First-principles data

TiMo2Si6 (C222) / DFT-r2SCAN / DOS within ~0.2 eV of EF 0.336 states/eV per atom
CuNb2Sb3 (P-4m2) / LAK / calculated band-gap energy 0.00 eV
Y2In2Se5S (Cm), -4.5% uniaxial strain along [001] / HSE06+D3(BJ) / calculated lowest direct bandgap 1.344 eV / ΔE vs. the undeformed cell 9.368 meV per atom / uniaxial stress (tension positive) -2.203 GPa
ordered In0.4Ga0.6P0.4As0.6 (Imm2), (001) plane strained biaxially by -1% / optB88-vdW / ΔE vs. the undeformed cell 1.468 meV per atom / average in-plane stress (σxx + σyy)/2 (tensile > 0) -0.940 GPa
ordered Sn0.5Si0.5O2 (Cmmm), -4.5% (001) biaxial strain, out-of-plane dimension fixed / QSGW / calculated lowest direct bandgap 7.114 eV
CuAgB2S4 (I-4) / DFT-PBEsol / mean atomic volume 14.7 Å^3/atom
Y2S2Te (P-3m1) / optB88-vdW / mean atomic volume 26.5 Å^3/atom
AgCuAl2 (I4/mmm) / DFT-PBEsol / mean atomic volume 14.7 Å^3/atom
Pd4Au (Immm) / DFT-HSE06 / min. optical phonon freq. at Γ (imag. as negative) 40.37 cm-1
Cu2Sn (P-3m1) / MS-PBEl (remark: doubtful: the cell isn't fully relaxed) / formation enthalpy 0.13 eV atom⁻¹
SrPtO3 (Cmcm) / GAM / G_VRH 67.20 GPa / VRH Young's modulus 172.0 GPa / polycrystalline Poisson's ratio ν (Hill average) 0.280 / longitudinal wave speed cL in a polycrystal 5.126 km/s / transverse wave speed cT in a polycrystalline solid 2.833 km/s
ordered LiSn0.5Ge0.5Se1.5S0.5 (Cm) / BEEF-vdW / mean atomic volume 24.9 Å^3/atom